Calculated properties

HSE06 predicts that Ta5Ru6Cu (space group Immm) has a calculated band gap of 0.00 eV.

PBEsol gives Hg3STe2 (space group C2) a shear modulus (Hill average) of 12.70 GPa, a Young's modulus (Hill average) of 32.10 GPa and a Poisson's ratio (Hill average) of 0.263.

HSE06 predicts that Cu_Ag in TlHg2AgS4 (space group I-42m) (1 in 4) has a calculated widest gap near the Fermi level of 0.379 eV and a calculated gap between filled and empty levels of 0.379 eV.

r2SCAN gives neutral v_Se in HgCuAgGeSe4 (space group I-4) (32-atom cell) a mean outward shift of the defect site's first shell of neighbours of 0.042 Å and a largest shift of a host atom of 0.794 Å.